DFT results

Within r2SCAN+U, nickel tantalate (NiTa₂O₆) in P4₂/mnm is found to have a magnetic moment per atom of 0.00 μ_B/atom.